ordered Hf0.5Ti0.5C [P4/mmm]; r2SCAN meta-GGA; cell volume per atom: 11.4 Å^3/atom
magnesium monoxide (MgO), +3.38% shear deformation between [001] and [110]; DFT (PBEsol); mean NN distance: 2.108 Å; minimum first-shell distance around Mg: 2.108 Å; maximum distance from Mg to its first-shell neighbors: 2.109 Å